First-principles data

Crystal; Symmetry; System; Functional; Remark; Result
OsPtSb6; C2/m; interstitial H; r2SCAN+rVV10, against HSE06's band edges; -; formation energy of H_i⁺ at the VBM 0.82 eV
Cu₂HgSiTeS₃; Cm; (110) slab; r2SCAN+rVV10; "from the mean of two faces 0.5 eV apart; a learned potential puts a cut that couldn't be used 0.06 J/m² lower"; "electron affinity (semilocal DFT) 4.30 eV; ionization energy (IE) calculated with a semilocal XC functional 4.84 eV"
B2 ScAg; Pm-3m; -; DFT-PBEsol; -; "shear modulus μ 34 GPa; Young's modulus 91 GPa"
Hf36O; P-3m1; no spin; DFT-r2SCAN; -; formation enthalpy -0.2 eV per atom
intermetallic FeRh₃₆Sn₂₃; R3; -; DFT-r2SCAN; -; formation enthalpy -0.3 eV per atom
intermetallic YCu₄Al₈; I4/mmm; -; DFT-r2SCAN; -; "RMS Fermi velocity v_F,rms 6.70 10⁵ m/s; plasma frequency along the a axis 4.38 eV; ħω_p,b 4.38 eV; intraband plasma frequency for c-axis polarisation 4.47 eV"
Ca₃Zn₂P₄ (calcium zinc phosphide); C2/m; -; DFT-HSE06; -; computed energy band gap 0.1 eV
Ca₅Au₂Sb (calcium gold antimonide); I4/mcm; -; r2SCAN+rVV10; -; formation enthalpy -0.8 eV per atom
Ag₂HgGeSe₄; I4̄2m; -; DFT-r2SCAN; -; magnetization M 0.0 μ_B/atom
Ba₂C (barium carbide); C2/m; -; DFT-r2SCAN; -; "largest local moment 0.46 μB; J_s 0.00 T; abs(P(E_F)) 0.00 %; ferromagnetic stabilization energy relative to the lowest competing magnetic order -12.1 meV per magnetic atom"
Heusler ScPd₂Al; -; (331) slab; DFT-r2SCAN; -; surface formation energy 1.5 J m⁻²
Sr₃TaO₆ (strontium tantalum oxide); P2₁/c; -; r2SCAN+rVV10; -; computed energy band gap 0.0 eV
Cu₂BeGeSe₄; I4̄; -; DFT-r2SCAN; -; volume 20 Å^3/atom
weberite-type La3TaO7; Cmcm; interstitial Be; r2SCAN, against HSE06's band edges; -; deepest defect level measured from the nearest band edge 0.71 eV
WMoNiP₃ (tungsten molybdenum nickel phosphide); C2/m; -; DFT-r2SCAN; -; volume 14 Å^3/atom
AgMgGaTe3; C2221; -; r2SCAN+rVV10; -; magnetization M 0.0 μ_B/atom